Compound & Symmetry & expt. & Functional & Result \\
\hline
RbPbCl₃ & Amm2, #38 & - & r²SCAN+rVV10 & ρ_calc 4.56 g/cc; decomposition energy ΔE_d (compound minus competing phases) 57 meV per atom; cohesive energy 3.33 eV/atom \\
Cs₃AgS₂ & R-3c, #167 & - & r²SCAN+rVV10 & ρ_calc 3.99 g/cc; decomposition energy ΔE_d (compound minus competing phases) -21 meV per atom; cohesive energy 3.01 eV/atom \\
CaMnIrO₆ & P312, #149 & - & r²SCAN+U & ρ_calc 5.77 g/cc; decomposition energy ΔE_d (compound minus competing phases) -14 meV per atom \\
K₂PtI₆ & P4/mnc, #128 & K2PtI6 (Fm-3m): density 4.96 g/cm³ (298 K) & r²SCAN+rVV10 & ρ_calc 5.16 g/cc; decomposition energy ΔE_d (compound minus competing phases) -31 meV per atom; cohesive energy 2.73 eV/atom \\